Simulation summary

r2SCAN meta-GGA run on InRhO4 (P21/c) finished: magnetization M = 0.00 μ_B/atom
r²SCAN+rVV10, averaged at 300 K run on Mg9Zn2O10(OH)F (P2/m, No. 10) finished: average hole effective mass = 3.25 m_e
r2SCAN meta-GGA run on Ni2Ga2Ge (P-3m1), (02-21) surface, no spin finished: E_vac − EF = 4.50 eV
HSE06 hybrid DFT run on Sr8LaTa6O24 (P1, No. 1) finished: E_f = -3.06 eV atom⁻¹
r2SCAN meta-GGA run on Zn3Be4O7 (Cmc21, No. 36) finished: ion-clamped dielectric constant (r²SCAN) = 3.45
r2SCAN meta-GGA run on NbS (niobium monosulfide) (P-6m2, No. 187) finished: E_f = -1.07 eV atom⁻¹
r2SCAN meta-GGA run on CaW4Ru45Os6 (P-6m2, No. 187) finished: theoretical density = 13.83 g/cc, E_hull (compound itself excluded from the hull) = 61 meV/atom, cohesive energy = 6.50 eV atom⁻¹, total density of states (TDOS) at EF = 0.86 per eV per atom
B3LYP run on Ba15LaAcSn15O48 (P1, No. 1) finished: theoretical density = 6.95 g/cc, E_hull (compound itself excluded from the hull) = 26 meV/atom
r2SCAN meta-GGA run on Sc2ZrO5 (C2/c, No. 15) finished: electronic part of the relative permittivity (εel) = 4.36, lowest zone-centre optical mode frequency = 123 cm-1, maximum zone-center phonon frequency with LO-TO splitting = 786 cm-1
r²SCAN+rVV10 run on Mg3Si4O10(O2) (Cc, No. 9), (001) surface plane finished: surface energy σ = 0.12 J/m²
r2SCAN meta-GGA run on LaPt5 (P6/mmm) finished: modulus of elasticity in shear = 77 GPa, tensile modulus = 205 GPa
r2SCAN meta-GGA run on (130)-oriented HfTi2Si6 surface (Cmcm, No. 63) finished: E_vac − EF = 4.35 eV